Compound; Space group; Theory; ⟨ε_∞⟩; Zero-frequency electronic refractive index (directional average); observed
NH4Br; No. 44; r2SCAN; 2.504; 1.582; NH4Br (solid, Pm-3m): electronic permittivity = 2.9, refractive index = 1.711 (at 589 nm, cubic)